Calculated properties

Formula; Symmetry; System; Theory; Remark; Result
aqueous-phase oxidation of Ge(SiH3)(OH)2-SiH3 (a model cluster for SiGe) with H2O2 at the Ge-Si bond; -; 3 further explicit waters, etchant at 1 mol/L, a second alternative to the lowest path found, multistep oxidation; ωB97M-V/C-PCM//B3LYP-D4; "this method missed its lab check; ωB97M-V's barriers for Ge and SiGe are far above those from measured etch rates"; Gibbs energy barrier at 25 °C (largest rise from the reactants or any minimum reached first) 90.3 kJ/mol
otherwise H-passivated Si(001)-(2×1) surface; -; "band of the bend of CH bonded to C and Si (the highest in wavenumber of 3 such; one mode per cell) at the reacting site after the step C2H2(g) → C2H2* (at the two atoms of one dimer (bare Si and bare Si)), cell area 2.4 nm²"; rev-vdW-DF2; the product may have lower forms; harmonic wavenumber 1210 cm-1
polar orthorhombic (Pca2_1) Hf0.5Zr0.5O2, Al on 6.25% of cation sites, compensating O vacancies on 1.56% of O sites, uncompensated O vacancies on 1.56% of O sites; -; zero stress, single Hf15Zr15Al2O62 SQS, single domain, axis 1 ∥ long axis, axis 3 ∥ P (fluorite reference); LDA; not checked against measurements; "piezoelectric constant e33 -1.32 C/m²; piezoelectric constant e31 -0.93 C/m²; piezoelectric constant e32 -1.22 C/m²; piezoelectric constant e15 -0.19 C/m²; piezoelectric constant e24 0.92 C/m²"
pristine Ir(111); -; "surface Ir atom (bonded to H and 9 Ir; 0.1 Å above the adsorbate-free surface's top heavy atom) beside the adsorbed product of the step N2H4 → NHNH2* + H* (N2H4 dissociates at a bond to H), at a coverage of 0.98/nm²"; r²SCAN+rVV10; the product may have lower forms; "bond length Ir-H 1.59 Å; shortest bond length Ir-Ir 2.68 Å; longest bond length Ir-Ir 2.76 Å"
indium gallium zinc oxide; P2/m, No. 10; Sn_In-Zn_Ga pair, Ga and Zn ordered in rows, charge 0, on the In site with 6 O at 2.17 to 2.23 Å, atom: Sn with 6 O at 2.08 to 2.13 Å, part of the defect; r2SCAN; -; Bader charge of Sn (ground state) 2.48 e
BaCuP; P63/mmc; r2SCAN structure; LAK + Boltzmann transport with a constant mean free path; "the same calculation in r2SCAN missed its lab check; the mean Hall coefficient's sign depends on the scattering that is assumed; so anisotropic that a polycrystal's value can lie far from the mean"; "ordinary weak-field Hall coefficient at 295 K (negative if electron-like) (field along a) -69.4 ×10⁻¹⁰ m³/C; ordinary weak-field Hall coefficient at 295 K (negative if electron-like) (field along c) 47.7 ×10⁻¹⁰ m³/C; ordinary weak-field Hall coefficient at 295 K (negative if electron-like) (averaged over directions) -30.3 ×10⁻¹⁰ m³/C"
Sn-doped InAs (F-43m, 2.8×10²⁰ cm⁻³, 1.56% of In sites substituted); -; without spin-orbit coupling, r2SCAN+rVV10 cell size and shape kept as before doping, periodically spaced neutral dopants; TASK on r²SCAN geometries; not checked against measurements; "shift of the valence band edge on doping (aligned at the host's cores) -0.021 eV; spectral weight kept by the valence band edge 99 %; share of the valence band edge on Sn 0.2 %; shift of the conduction band edge on doping (aligned at the host's cores) -0.070 eV; spectral weight kept by the conduction band edge 97 %; share of the conduction band edge on Sn 2.1 %"
H3PO4-induced Ga–O cleavage of Ga(OH)2(H2O)–OIn(OH)2(H2O) in the aqueous phase (cluster representing an oxide of In, Ga, Zn or Sn, such as IGZO or ITO); -; pathway with the entering group first bound to the metal, at 1 M etchant with 3 more explicit waters; ωB97M-V/SMD//B3LYP-D4; "this method missed its lab check; the metal has fewer neighbors than in many solids, so may react far more easily than its film; the metal may hold too few waters; ωB97M-V's barriers on metals are below measured ones; forms with a further bridge, which can be much lower, were left out"; "Gibbs energy barrier at 25 °C (largest rise from the reactants or any minimum reached first) 47.9 kJ/mol; log10 of the Eyring rate per bond in s⁻¹ (25 °C, 1 mol/L of etchant) 4.4"
gaseous SnCl(NHMe2); -; name: chloro(dimethylamine)tin; ωB97M-V//ωB97X-D3(BJ); not checked against measurements; adiabatic ionization energy 5.98 eV
H at a Σ = 13 (431)[-111] symmetric tilt GB in body-centred cubic Mo; -; one segregated atom for every 1.01 nm² of boundary; RPBE; the same calculation in r2SCAN missed its lab check; segregation energy from an interstitial site in bulk Mo (negative if bound) (most stable site) -0.73 eV
LuCd2; P6/mmm, No. 191; r2SCAN lattice parameters and atomic positions; PBEsol + Boltzmann transport with a constant mean free path; "not checked against measurements; the lattice has imaginary phonons at 295 K in one or more functionals"; "transverse orbital magnetoresistance Δρ/ρ (averaged over three axes, with field times mean free path at 100 T nm) 0.82 %; transverse orbital magnetoresistance Δρ/ρ (averaged over three axes, with field times mean free path at 1000 T nm) 21 %; longitudinal orbital magnetoresistance Δρ/ρ (averaged over three axes, with field times mean free path at 100 T nm) 0.37 %; longitudinal orbital magnetoresistance Δρ/ρ (averaged over three axes, with field times mean free path at 1000 T nm) 9.2 %"
oxygen interstitial defect in a-In-Ga-O, In/Ga = 2/1; -; peroxide dumbbell when relaxed at charge 0, O–In bonds of 2.10/2.12 Å at one end and 2.27/2.33 Å at the other, εF at CBM, vs. ½O2; DD-PBE0; "a learned potential made the glass; not checked against measurements, and a related check on crystals missed; a single hole may be bound too weakly; one site in one model"; formation energy (charge -1) 0.59 eV
3C-carborundum; F-43m, No. 216; Zn_i, charge +2, defect conc. 1E20 cm-3, w/o free-carrier scattering; PBEsol (partly with r²SCAN force constants) + T-matrix and Boltzmann transport; "the same calculation in r2SCAN missed its lab check on dopants that give free carriers; the defect's scattering is probably a little low; may not be converged in the phonon mesh"; "lattice thermal conductivity at 200 K 268 W/(m K); lattice thermal conductivity at 400 K 148 W/(m K); lattice thermal conductivity at 600 K 106 W/(m K)"
P42/nmc tetragonal Hf0.5Zr0.5O2, Tm on 18.8% of cation sites, compensating O vacancies on 4.69% of O sites; -; stress-free, Hf13Zr13Tm6O61 SQS supercell, one configuration; PBEsol; "the same calculation in r2SCAN+rVV10 missed its lab check; nearer to cubic than to tetragonal"; "mean static permittivity (at fixed strain) 36.4; lowest principal static permittivity (at fixed strain) 29.3; middle principal static permittivity (at fixed strain) 34.0; highest principal static permittivity (at fixed strain) 46.0"
a free-standing (001) film of 12 cation layers cut from polar orthorhombic (Pca21) HfO2; -; polar axis c, bare, faces named by its polarization as cut; PBEsol on r²SCAN+rVV10 geometries; "not checked against measurements; the film left that phase as it relaxed, and what it became depends on the search; the phase may yet survive in DFT; a lower form may have been missed"; "excess energy per surface area (mean of both faces, relative to the crystal) 1.666 J/m²; energy relative to the bulk monoclinic (P21/c) phase 287.1 meV per cation; vacuum level at the polarization's positive face minus that at its negative face 0.01 eV"
β-gallium sesquioxide; -; H_O, 3-fold O site (2 tetrahedral Ga neighbors), q = +1, without phonon–carrier scattering, n_def = 1e20 cm⁻³, isotropic average; PBEsol (partly with r²SCAN force constants) + T-matrix and Boltzmann transport; "the same calculation in r2SCAN missed its lab check on dopants that give free carriers; the defect's scattering is probably a little low"; lattice thermal conductivity at 300 K (with only the defect's force-constant change) 15.2 W/(m K)